Task: estimate the r2SCAN meta-GGA result for monoclinic As1 Ni2 P1 [#12].
Answer: near-Fermi-level density of states (DOS, window half-width ≈ 0.4 eV) 0.440 states/eV per atom

Task: estimate the optB88-vdW result for As substituting for Se in a sheet of NbSe2 (12.5% As).
Answer: near-Fermi-level density of states (DOS, window half-width ≈ 0.4 eV) 0.755 states/eV per atom

Q: What does DFT (PBE) give for the H_i^× defect in A15 Ti3Pt (supercell of 32 atoms)?
A: The near-Fermi-level density of states (DOS, window half-width ≈ 0.4 eV) is 1.115 states/eV per atom.

Task: estimate the DFT (PBEsol) result for the As_Si defect (next to 2 Si, 4 Ti and 2 Zr) in orthorhombic Si8 Ti3 Zr1 [#38] (1 of 24 replaced).
Answer: near-Fermi-level density of states (DOS, window half-width ≈ 0.4 eV) 0.327 states/eV per atom

Task: estimate the r2SCAN+rVV10 result for trigonal Hf1 Se2 Te2 Zr1 [#164] (remark: doubtful).
Answer: near-Fermi-level density of states (DOS, window half-width ≈ 0.4 eV) 0.215 states/eV per atom

Q: What does RPBE give for the As_N defect (site 2 of 4) in monoclinic Hf5 N6 Zr1 [#10] (1 of 12 replaced)?
A: The near-Fermi-level density of states (DOS, window half-width ≈ 0.4 eV) is 0.289 states/eV per atom.

Q: What does r2SCAN meta-GGA give for a neutral Ag-on-Zn antisite in ZnAg3 [P63/mmc] (24-atom cell) (remark: doubtful)?
A: The near-Fermi-level density of states (DOS, window half-width ≈ 0.4 eV) is 0.249 states/eV per atom.

Q: What does r2SCAN meta-GGA give for Co substituting for Ni in FeNi4 [C2/m] (1 in 24)?
A: The near-Fermi-level density of states (DOS, window half-width ≈ 0.4 eV) is 0.924 states/eV per atom, the spin polarisation of the electronic states near the Fermi level is -69.29 %, the total magnetic moment per cell is 36.44 μB and the largest local magnetic moment (spin contribution) is 3.135 μB.